Computed values

the gas-phase dissociative electron attachment e⁻ + MnOCl → MnCl + O⁻ | CCSD(T)//ωB97X-D3(BJ) (remark: not checked against measurements) | reaction threshold energy from thermochemistry at 0 K 2.56 eV
dissociative ionization of gaseous OAc to CO2⁺ + CH3 + 2e⁻ by electron impact, parent molecule: the neutral radical of the acetato ligand | r²SCAN-D4//ωB97X-D3(BJ) (remark: not checked against measurements) | reaction threshold energy from thermochemistry at 0 K 13.08 eV
dissociative attachment process e + GeHBr2 → Br⁻ + GeHBr in the gas phase | PBE0-D3(BJ)//ωB97X-D3(BJ) (remark: not checked against measurements) | reaction threshold energy from thermochemistry at 0 K -1.10 eV
gas-phase dissociative ionization e⁻ + GaH2(OtBu) → GaH2 + OtBu⁺ (rearranged) + 2 e⁻ | B2GP-PLYP-D3(BJ)//ωB97X-D3(BJ) (remark: not checked against measurements) | reaction threshold energy from thermochemistry at 0 K 10.00 eV
the gas-phase dissociative electron attachment e⁻ + MoSCl2 → MoCl2 + S⁻ | ωB97M-V//ωB97X-D3(BJ) (remark: not checked against measurements; unsure, as CCSD(T) disagrees) | reaction threshold energy from thermochemistry at 0 K 2.28 eV
gas-phase dissociative ionization e⁻ + Ta(NtBu)(NH2) → Ta(NH2) + NtBu⁺ (rearranged) + 2 e⁻ | r²SCAN-D4//ωB97X-D3(BJ) (remark: not checked against measurements) | reaction threshold energy from thermochemistry at 0 K 11.66 eV
dissociative attachment process e + MnOBr → Br⁻ + MnO in the gas phase | PBE0-D3(BJ)//ωB97X-D3(BJ) (remark: not checked against measurements) | reaction threshold energy from thermochemistry at 0 K -0.12 eV
dissociative ionization of gaseous ZrF4(OH2) to ZrF4⁺ + H2O + 2e⁻ by electron impact | ωB97M-V//ωB97X-D3(BJ) (remark: not checked against measurements) | reaction threshold energy from thermochemistry at 0 K 14.51 eV
gas-phase dissociative ionization e⁻ + GaMe2(GeH3) → GaMe2 + GeH3⁺ + 2 e⁻ | CCSD(T)//ωB97X-D3(BJ) (remark: not checked against measurements) | reaction threshold energy from thermochemistry at 0 K 10.91 eV
gas-phase negative ion formation via e⁻ + CH2Br2 → CH2Br⁻ + Br | B2GP-PLYP-D3(BJ)//ωB97X-D3(BJ) (remark: not checked against measurements) | reaction threshold energy from thermochemistry at 0 K 1.88 eV
gas-phase dissociative ionization e⁻ + B(tBu)Cl2 → B(tBu)Cl + Cl⁺ + 2 e⁻ | r²SCAN-D4//ωB97X-D3(BJ) (remark: not checked against measurements) | reaction threshold energy from thermochemistry at 0 K 18.11 eV
gas-phase dissociative ionization e⁻ + SnEtCl3 → SnEtCl2⁺ + Cl + 2 e⁻ | r²SCAN-D4//ωB97X-D3(BJ) (remark: not checked against measurements) | reaction threshold energy from thermochemistry at 0 K 11.39 eV
gas-phase ion-pair formation e⁻ + 1,4-C6H4F2 → C6H3F2⁺ (SMILES Fc1[c]cc(F)cc1) + H⁻ + e⁻, parent molecule: 1,4-difluorobenzene | PBE0-D3(BJ)//ωB97X-D3(BJ) (remark: not checked against measurements) | reaction threshold energy from thermochemistry at 0 K 13.25 eV
gas-phase ion-pair formation e⁻ + NbO(OMe) → NbO⁺ + OCH3⁻ + e⁻ | CCSD(T)//ωB97X-D3(BJ) (remark: not checked against measurements; some of this molecule's thresholds have a large triples correction) | reaction threshold energy from thermochemistry at 0 K 9.88 eV
gas-phase dissociative ionization e⁻ + AlMe2(OH) → AlMe2⁺ + OH + 2 e⁻ | r²SCAN-D4//ωB97X-D3(BJ) (remark: not checked against measurements) | reaction threshold energy from thermochemistry at 0 K 11.68 eV
the gas-phase dissociative ionization e⁻ + TMDSO → (CH3)2SiHOSiH(CH2)CH3 + H⁺ + 2 e⁻, parent molecule: 1,1,3,3-tetramethyldisiloxane | r²SCAN-D4//ωB97X-D3(BJ) (remark: not checked against measurements) | reaction threshold energy from thermochemistry at 0 K 17.72 eV
gas-phase dissociative electron attachment e⁻ + AlMe(OH)2 → Al(OH)2⁻ + CH3 | ωB97M-V//ωB97X-D3(BJ) (remark: not checked against measurements) | reaction threshold energy from thermochemistry at 0 K 2.20 eV
the gas-phase ion-pair formation e⁻ + TaCl4(acac) → TaCl4⁺ + acac⁻ + e⁻, acac: acetylacetonato | PBE0-D3(BJ)//ωB97X-D3(BJ) (remark: not checked against measurements) | reaction threshold energy from thermochemistry at 0 K 8.71 eV
the gas-phase dissociative ionization e⁻ + AsClBr → AsBr⁺ + Cl + 2 e⁻ | PBE0-D3(BJ)//ωB97X-D3(BJ) (remark: not checked against measurements) | reaction threshold energy from thermochemistry at 0 K 11.96 eV
Br⁻ formation from gas-phase AuBr by electron attachment with loss of atomic Au | CCSD(T)//ωB97X-D3(BJ) (remark: not checked against measurements) | reaction threshold energy from thermochemistry at 0 K -0.69 eV
gas-phase ion-pair formation e⁻ + AlMe2(OSiH3) → AlMe(OSiH3)⁺ + CH3⁻ + e⁻ | ωB97M-V//ωB97X-D3(BJ) (remark: not checked against measurements) | reaction threshold energy from thermochemistry at 0 K 9.99 eV
the gas-phase dissociative ionization e⁻ + MnF4 → MnF3 + F⁺ + 2 e⁻ | ωB97M-V//ωB97X-D3(BJ) (remark: not checked against measurements) | reaction threshold energy from thermochemistry at 0 K 19.69 eV
gas-phase negative ion formation via e⁻ + Si(CF3)Cl2 → Si(CF3)Cl⁻ + Cl | PBE0-D3(BJ)//ωB97X-D3(BJ) (remark: not checked against measurements) | reaction threshold energy from thermochemistry at 0 K 1.55 eV
electron-impact fragmentation of RhOF gas into the cation RhO⁺ and the atomic anion F⁻ | r²SCAN-D4//ωB97X-D3(BJ) (remark: not checked against measurements) | reaction threshold energy from thermochemistry at 0 K 9.70 eV
the gas-phase ion-pair formation e⁻ + MoF3Cl3 → MoF3Cl2⁺ + Cl⁻ + e⁻ | B2GP-PLYP-D3(BJ)//ωB97X-D3(BJ) (remark: not checked against measurements) | reaction threshold energy from thermochemistry at 0 K 7.68 eV
dissociative ionization of gaseous Ti(SH)2 to Ti(SH)⁺ + SH + 2e⁻ by electron impact | r²SCAN-D4//ωB97X-D3(BJ) (remark: not checked against measurements) | reaction threshold energy from thermochemistry at 0 K 10.53 eV
dissociative ionization of gas-phase IrF2Cl2 by electron impact to give IrF2Cl⁺ + Cl + 2e⁻ | PBE0-D3(BJ)//ωB97X-D3(BJ) (remark: not checked against measurements; a ground state's spin is unsure) | reaction threshold energy from thermochemistry at 0 K 12.97 eV
process IrOF(g) + e⁻ → IrO(g) + F⁺(g) + 2e⁻ | PBE0-D3(BJ)//ωB97X-D3(BJ) (remark: not checked against measurements; a ground state's spin is unsure) | reaction threshold energy from thermochemistry at 0 K 22.43 eV
gas-phase dissociative ionization e⁻ + CuCp(C2Me2) → Cu(C2Me2) + Cp⁺ + 2 e⁻, C2Me2: 2-butyne | ωB97M-V//ωB97X-D3(BJ) (remark: not checked against measurements) | reaction threshold energy from thermochemistry at 0 K 11.85 eV
gas-phase ion-pair formation e⁻ + AlMe2(nBu) → AlMe(nBu)⁺ + CH3⁻ + e⁻ | ωB97M-V//ωB97X-D3(BJ) (remark: not checked against measurements) | reaction threshold energy from thermochemistry at 0 K 9.09 eV
electron-impact fragmentation of SbF2Br gas into the cation SbF2⁺ and the atomic anion Br⁻ | CCSD(T)//ωB97X-D3(BJ) (remark: not checked against measurements) | reaction threshold energy from thermochemistry at 0 K 8.34 eV
gas-phase dissociative electron attachment e⁻ + n-Si4H10 → SiH3SiHSiH2SiH3 + H⁻, parent molecule: tetrasilane | r²SCAN-D4//ωB97X-D3(BJ) (remark: not checked against measurements) | reaction threshold energy from thermochemistry at 0 K 2.77 eV